First-principles data

hexagonal AsLaPd in #194 | r²SCAN | interband ε2 (0.5 eV) 2.0 | interband ε2 (0.75 eV) 1.5 | interband ε2 (1 eV) 1.7 | interband ε2 (1.25 eV) 4.1 | interband ε2 (1.5 eV) 23 | interband ε2 (2 eV) 21
monoclinic Ga<sub>4</sub>Pd<sub>7</sub>Y<sub>3</sub> in #12 | r²SCAN | interband ε2 (3 eV) 12 | interband ε2 (5 eV) 5.7
trigonal Se<sub>3</sub>SrY<sub>2</sub> in #164 | r2SCAN+rVV10 | interband ε2 (3 eV) 0.71 | interband ε2 (5 eV) 6.5
cubic Fe<sub>2</sub>NbZr in #225 | r²SCAN | interband ε2 (3 eV) 19 | interband ε2 (5 eV) 14
cubic Au<sub>3</sub>Li in #221 | r²SCAN | interband ε2 (3 eV) 9.3 | interband ε2 (5 eV) 4.7
orthorhombic Al<sub>3</sub>Ni<sub>4</sub>Zr<sub>2</sub> in #64 | r²SCAN | interband ε2 (0.5 eV) 84 | interband ε2 (0.75 eV) 55 | interband ε2 (1 eV) 39 | interband ε2 (1.25 eV) 32 | interband ε2 (1.5 eV) 27 | interband ε2 (2 eV) 20
cubic ScTe in #225 | r2SCAN+rVV10 | interband ε2 (0.5 eV) 12 | interband ε2 (0.75 eV) 5.0 | interband ε2 (1 eV) 4.8 | interband ε2 (1.25 eV) 4.9 | interband ε2 (1.5 eV) 3.7 | interband ε2 (2 eV) 2.2
orthorhombic Ag<sub>5</sub>Au<sub>2</sub>Ge in #55 | r²SCAN | interband ε2 (0.5 eV) 114 | interband ε2 (0.75 eV) 68 | interband ε2 (1 eV) 44 | interband ε2 (1.25 eV) 28 | interband ε2 (1.5 eV) 21 | interband ε2 (2 eV) 13
Sc3CuGe3 in C2/m | r²SCAN | interband ε2 (0.5 eV) 62 | interband ε2 (0.75 eV) 50 | interband ε2 (1 eV) 26 | interband ε2 (1.25 eV) 17 | interband ε2 (1.5 eV) 14 | interband ε2 (2 eV) 18
monoclinic CaGe<sub>2</sub>RhY in #12 | r²SCAN | interband ε2 (3 eV) 11 | interband ε2 (5 eV) 7.1
orthorhombic Co<sub>5</sub>Nb in #65 | r²SCAN | interband ε2 (3 eV) 27 | interband ε2 (5 eV) 7.9
cubic HoTl<sub>3</sub> in #221 | r²SCAN | interband ε2 (0.5 eV) 144 | interband ε2 (0.75 eV) 53 | interband ε2 (1 eV) 42 | interband ε2 (1.25 eV) 35 | interband ε2 (1.5 eV) 27 | interband ε2 (2 eV) 16